Simulation summary

## tetragonal SrAl2Se4 [I-4]
hybrid DFT (HSE06) results
computed lowest direct bandgap: 3.95 eV

## orthorhombic RbMgAuSe2 [Cmme]
hybrid DFT (HSE06) results
computed lowest direct bandgap: 3.03 eV

## Rb2BaCr2O8 [R-3m]
hybrid DFT (HSE06) results
computed lowest direct bandgap: 4.65 eV

## orthorhombic BaCu4CdO4 [C222_1]
hybrid DFT (HSE06) results
computed lowest direct bandgap: 1.75 eV

## monoclinic Tl2TiS3 [P2_1/m]
hybrid DFT (HSE06) results
computed lowest direct bandgap: 0.99 eV

## cubic TlCl [Fm-3m]
DFT (r2SCAN) results
computed lowest direct bandgap: 2.72 eV
lab value: TlCl (Pm-3m): smallest direct gap = 3.42 eV

## cubic TiRhP [F-43m]
hybrid DFT (HSE06) results
computed lowest direct bandgap: 2.77 eV

## monoclinic K2ScInSe4 [P2/m]
hybrid DFT (HSE06) results
computed lowest direct bandgap: 1.93 eV